r2SCAN predicts that the (100) face of magnesium zinc gallium telluride Mg3Zn8GaTe12 (P1, #1) has a surface energy per unit area of 0.38 J/m².

r2SCAN gives the (001) surface of CsSrBr3 (Pnma) a surface energy per unit area of 0.24 J/m².

r2SCAN predicts that the (010) face of Mg-Mn-Ni-Cu compound Mg2MnNi2Cu (Cmcm, #63) has a surface energy per unit area of 1.50 J/m².

r2SCAN predicts that the (025) face of beryllium rhenium nitride BeRe3N6 (Cmc2_1, #36) has a surface energy per unit area of 1.47 J/m².

r2SCAN+rVV10 gives the (201) face of rhodium iridium sulfide Rh2IrS4 (C2/m, #12) a surface energy per unit area of 0.93 J/m².

r2SCAN predicts that the (131) face of scandium nickel germanide Sc2NiGe6 (Cmmm, #65) (spin-restricted) has a surface energy per unit area of 1.11 J/m².

r2SCAN+rVV10 predicts that the (10-11) surface of AlB2-type MgB2 (P6/mmm) has a surface energy per unit area of 2.09 J/m².

r2SCAN gives La4CuGaAs2F2(0001) surface (P6_3/mmc, #194) a surface energy per unit area of 0.58 J/m².